DFT results

DFT-LDA run on ScVO4 [Cmcm] finished: electron effective mass = 1.04 m0